Computed values

We ran SevenNet-0 (machine-learned potential) on the Ag4Cu3(001) surface in C2/m (d_slab = 15.1 Å) and found that its surface energy γ is 0.76 J m-2.